{"compound": "ZnRb2AsH(100) surface", "space_group": "P21/m", "system": "thickness t = 13.4 Å", "method": "DFT-LDA", "E_vac − E_VBM [eV]": 2.59}
{"compound": "Sn4TaS6Se4", "space_group": "P3m1", "system": "phosphorus at the sulfur position (P(S)) (site 6 of 6), 1 in every 18 substituted", "method": "r2SCAN+D3(BJ)", "lattice constant a [Å]": 3.672, "c-axis length [Å]": 29.96, "average distance from the dopant site to its 3 nearest neighbors [Å]": 2.559, "relative variation of the volume per atom [%]": -0.744}
{"compound": "Ga4PAs3", "space_group": "Amm2", "system": "neutral P vacancy, 32-atom cell", "method": "DFT-LDA", "remark": "doubtful", "cell spin magnetic moment [μ_B]": 0.395, "highest spin magnetic moment among all atomic sites [μ_B]": 0.035}
{"compound": "Ga2Pd9Ta", "space_group": "I4/mmm", "method": "r2SCAN meta-GGA", "ΔEf [eV/atom]": -0.50}
{"compound": "GaAlMg5Ca", "space_group": "C2/c", "method": "DFT-LDA", "remark": "doubtful: it includes the strain energy of another functional's geometry", "ΔEf [eV/atom]": -0.12}
{"compound": "VCs2F4", "space_group": "I4/mmm", "system": "chlorine at the fluorine position (Cl(F)) (next to 1 V), 1 in every 20 substituted", "method": "r2SCAN meta-GGA", "remark": "not the ground state", "lattice constant a [Å]": 4.289, "c-axis length [Å]": 15.09, "mean nearest-neighbor distance dNN of the dopant site [Å]": 2.464, "relative variation of the volume per atom [%]": 3.701}
{"compound": "ZnAl2O4 spinel", "space_group": "Fd-3m", "method": "evGW0@r2SCAN", "calculated largest spacing between adjacent energy levels near the Fermi level [eV]": 7.180, "calculated E_LUMO − E_HOMO [eV]": 7.180}
{"compound": "TiCrAs", "space_group": "P-62m", "system": "Al substituting for As (next to 6 Cr and 3 Ti), 1 in 9", "method": "DFT (PBEsol)", "near-Fermi-level density of states (DOS, window half-width ≈ 0.4 eV) [states/eV per atom]": 0.847, "spin polarization ratio near the Fermi energy [%]": -9.20, "highest spin magnetic moment among all atomic sites [μ_B]": 0.246}
{"compound": "CuAgCo2", "space_group": "I4/mmm", "method": "r2SCAN meta-GGA", "net spin moment [μB per atom]": 0.95}
{"compound": "Cu2AuPd5", "space_group": "I4/mmm", "system": "cadmium at the copper position (Cd(Cu)), with 12.5% cadmium", "method": "DFT (PBEsol)", "near-Fermi-level density of states (DOS, window half-width ≈ 0.4 eV) [states/eV per atom]": 0.870}
{"compound": "CaSrSi4", "space_group": "I-4m2", "method": "r2SCAN meta-GGA", "near-Fermi-level density of states (DOS, window half-width ≈ 0.2 eV) [states/eV per atom]": 0.258}
{"compound": "NbS2H", "space_group": "R3m", "system": "two-dimensional crystal, 4-layer", "method": "DFT-LDA", "remark": "doubtful", "E_vac − E_VBM [eV]": 6.28}
{"compound": "Rh2PdSb", "space_group": "I4/mmm", "system": "neutral Pd vacancy, 32-atom cell", "method": "r2SCAN meta-GGA", "near-Fermi-level density of states (DOS, window half-width ≈ 0.4 eV) [states/eV per atom]": 0.837}
{"compound": "Zn12CoMg", "space_group": "C2/m", "method": "DFT-LDA", "near-Fermi-level density of states (DOS, window half-width ≈ 0.4 eV) [states/eV per atom]": 0.261}
{"compound": "La3Ru2Cu4", "space_group": "C2/m", "system": "(110) surface, 7.8 Å film", "method": "TASK", "near-Fermi-level density of states (DOS, window half-width ≈ 0.2 eV) [states/eV per atom]": 0.348}
{"compound": "Ta2O5", "space_group": "Pmmn", "system": "vanadium at the tantalum position, with 12.5% vanadium", "experiment": "undoped Ta2O5 (phase not stated): band gap 4.0 eV (approximate)", "method": "HISS+SOC", "calculated largest spacing between adjacent energy levels near the Fermi level [eV]": 3.921, "calculated E_LUMO − E_HOMO [eV]": 3.921}
{"compound": "Au3Pd2La2(001) surface", "space_group": "C2/m", "system": "thickness t = 6.7 Å", "method": "r2SCAN+SOC", "remark": "doubtful", "near-Fermi-level density of states (DOS, window half-width ≈ 0.2 eV) [states/eV per atom]": 0.749}
{"compound": "LiNbO3-type ZnTiO3", "space_group": "R3c", "system": "Rh substituting for Zn, 1 in 8", "method": "vdW-DF2", "cell spin magnetic moment [μ_B]": 0.999, "highest spin magnetic moment among all atomic sites [μ_B]": 0.444}
{"compound": "Cu2Co3Y", "space_group": "P6/mmm", "system": "neutral missing copper atom (V(Cu)), 36-atom supercell", "method": "HSE06 hybrid DFT", "near-Fermi-level density of states (DOS, window half-width ≈ 0.4 eV) [states/eV per atom]": 0.318, "spin polarization ratio near the Fermi energy [%]": -0.77, "cell spin magnetic moment [μ_B]": 27.02, "highest spin magnetic moment among all atomic sites [μ_B]": 1.865}
{"compound": "Li3SrTa4O12", "space_group": "Im-3", "system": "Au substituting for Li, 1 in 6", "method": "HSE06 hybrid DFT", "near-Fermi-level density of states (DOS, window half-width ≈ 0.4 eV) [states/eV per atom]": 0.127}
{"compound": "Al3InP3Sb(11-20) surface", "space_group": "R3m", "system": "thickness t = 8.1 Å", "method": "optPBE-vdW", "E_vac − E_VBM [eV]": 5.35}
{"compound": "Sn3Pd2RhYLa2", "space_group": "Amm2", "method": "HSE06 hybrid DFT", "calculated electronic band gap [eV]": 0.00}
{"compound": "awaruite (FeNi3)", "experiment": "ordered moment 3.1 μB (single crystal, for Fe, 300 K, atomically ordered, neutron scattering)", "method": "WC", "near-Fermi-level density of states (DOS, window half-width ≈ 0.4 eV) [states/eV per atom]": 0.870, "spin polarization ratio near the Fermi energy [%]": -59.62, "highest spin magnetic moment among all atomic sites [μ_B]": 2.843}
{"compound": "HfFe2F8(110) surface", "space_group": "I-42m", "system": "thickness t = 3.5 Å", "method": "PBEsol+DMFT", "calculated electronic band gap [eV]": 3.68}
{"compound": "MoScC2", "system": "(11-20) thin film, thickness ≈ 8 Å, indices referred to the ordered cell, Hf substituted for the outermost Sc", "method": "HSE06 hybrid DFT", "net spin moment [μB per atom]": 0.25}
{"compound": "Cu2USi2(100) surface", "space_group": "I4/mmm", "system": "thickness t = 5.8 Å", "method": "MACE-MPA-0 (machine-learned potential)", "specific surface energy [J/m²]": 1.66}
{"compound": "Co6ScGe4Si2", "space_group": "P6/mmm", "method": "DFT (PBEsol)", "ΔEf [eV/atom]": -0.53}
{"compound": "Co5CuGa4", "space_group": "P4/mmm", "method": "MACE-MPA-0 (machine-learned potential)", "ΔEf [eV/atom]": -0.19}
{"compound": "Cd8SeTe7", "space_group": "Pmm2", "method": "HSE06 hybrid DFT", "optical absorption threshold at 10 per micron [eV]": 2.801, "reflectance (589 nm) [%]": 24.05, "Im(ñ) at 589 nm": 0.268}
{"compound": "FeMn3Si4", "space_group": "R3", "system": "neutral missing iron atom (V(Fe)), 32-atom supercell", "method": "DFT-LDA", "near-Fermi-level density of states (DOS, window half-width ≈ 0.4 eV) [states/eV per atom]": 0.956, "spin polarization ratio near the Fermi energy [%]": -10.18, "cell spin magnetic moment [μ_B]": 9.976, "highest spin magnetic moment among all atomic sites [μ_B]": 0.978}
{"compound": "In5Ga3Se8", "space_group": "Pm", "method": "rVV10", "Voigt–Reuss–Hill shear modulus [GPa]": 14.90, "Young's modulus E in the Hill approximation [GPa]": 38.17, "polycrystalline Poisson's ratio ν (Hill average)": 0.281}
{"compound": "Ru3Nb(0001) surface", "space_group": "P63/mmc", "system": "thickness t = 8.7 Å", "method": "DFT (PBEsol)", "specific surface energy [J/m²]": 2.44}